Simulation summary

| compound | symmetry | case | functional | remark | result |
|---|---|---|---|---|---|
| NiAs-type PtSn | P6₃/mmc, no. 194 | shear strain of +2.4% between the [112̄0] and [11̄00] directions | HSE | - | N(E) within ~0.2 eV of EF 0.295 states/eV per atom; avg. Fermi velocity vF 12.37 10⁵ m/s |
| BaGe₃O₄ | P6̄2c, no. 190 | - | MACE-MPA-0 (machine-learned potential) | - | V/N 18.7 Å³ per atom |
| RhBiSe | P2₁3, no. 198 | +3% biaxial strain parallel to (111) | HSE | - | calculated energy band gap 0.44 eV |
| Cs₃NaSe₄ | Immm, no. 71 | - | SevenNet-l3i5 (machine-learned potential) | - | incompressibility 11 GPa |
| W2AuSe4 | Fd-3m | - | N12 | - | V/N 21.2 Å³ per atom |
| Rb₂BaSn₂Se₄ | C2/m, no. 12 | - | GGA-PBEsol | - | effective mass of electrons 0.29 m₀ |
| LaPtPb2 | P4/nmm | - | SevenNet-0 (machine-learned potential) | doubtful: it relaxed to a cell whose proportions differ from the given one's by over 8% | formation energy from the elements -0.61 eV per atom |
| LaCoSn | P4/nmm | - | DFT-LDA | - | V/N 22.3 Å³ per atom |
| In₇Te | Fm3̄m, no. 225 | - | HSE | - | elastic tensor component C11 30.55 GPa; elastic tensor component C12 38.96 GPa; elastic tensor component C44 11.72 GPa |
| Y4Hf3Zr3O18 | Cm | at 2.5 GPa | MS2 | - | directionally averaged hole effective mass (harmonic mean) 1.311 m₀ |
| CaCoGe | P4/nmm, no. 129 | at a pressure of 3 GPa | GGA-PBEsol | - | N(E) within ~0.2 eV of EF 0.707 states/eV per atom |
| NiPtAuZn | P4/mmm | spins ferromagnetic | AM05 | doubtful: it includes the strain energy of another functional's geometry | formation energy from the elements -0.22 eV per atom |
| MnNi7 | Fm-3m | at 16 GPa | HSE | - | calculated energy band gap 0.00 eV |
| Rh₂NiAg₃ | C2/m, no. 12 | - | HSE | - | V/N 15.4 Å³ per atom |
| ZrSeS | P4̄m2, no. 115 | - | HSE | - | calculated minimum vertical band gap 0.764 eV |
| NbW4S9Te | R3m | - | vdW-DF-C09 | - | N(E) within ~0.4 eV of EF 0.173 states/eV per atom |
| copper germanium selenide (Cu₂GeSe₃) | Cc, no. 9 | +1% [100] uniaxial strain, lateral dimensions fixed | GGA-PBEsol | - | mean nearest-neighbour (NN) spacing 2.384 Å; shortest Se nearest-neighbour distance 2.378 Å; distance from Se to its farthest first-shell neighbor 2.510 Å |
| SnMn₂F₆ | P3̄1m, no. 162 | - | HLE17 | - | largest local spin magnetic moment μ_spin 4.708 Bohr magnetons |
| Sn₃PbO₈ | Pm, no. 6 | +1% biaxial strain parallel to (001) | GGA-PBEsol | - | V/N 12.1 Å³ per atom |
| LiScSn₂O₆ | R3, no. 146 | - | SevenNet-0+D3(BJ) (machine-learned potential) | - | elastic tensor component C44 69.77 GPa; Voigt-Reuss-Hill Poisson ratio ν_VRH 0.292; speed of sound (longitudinal, polycrystalline) 6.343 km s⁻¹; shear sound speed (polycrystalline) 3.441 km s⁻¹; Debye temperature from elastic constants 505.2 K |
| Mg₄GaIn₅ | P4/mmm, no. 123 | - | optB88-vdW | - | N(E) within ~0.2 eV of EF 0.383 states/eV per atom |
| CoNiCu3 | Fmm2 | Fmm2 order | EAM (force field) | - | incompressibility 136 GPa |
| V₃Si₄C₇ | R3m, no. 160 | at a pressure of 7.5 GPa | GGA-PBEsol | - | N(E) within ~0.4 eV of EF 0.325 states/eV per atom |
| C₁₀H₁₂O₈ | P1̄, no. 2 | at a pressure of 4.5 GPa | r²SCAN+D3(BJ) | - | directionally averaged hole effective mass (harmonic mean) 3.336 m₀ |